Simulation summary

CH2CHCC adsorbed on Al/Rh-terminated RhAl(110) was studied in optB88-vdW//rev-vdW-DF2 (remark: the same calculation in rev-vdW-DF2 missed its lab check), where its E_f (vs. CH4(g), H2(g)) equals 5.40 eV.

The band of the O-C stretch of CH3 bonded to O (mixed with the Si-O stretch of O bonded to C and Si; skeletal bend at Si bonded to four O; 8 modes per cell) on (101)-oriented alpha-cristobalite SiO2 with 4.9 surface OCH3 sites per nm² (simulation cell of 1.6 nm²) was studied in DFT (PBEsol) (remark: not checked against measurements; rough, from few k-points), where its sum of the two in-plane components of the infrared intensity per cell equals 210 km/mol.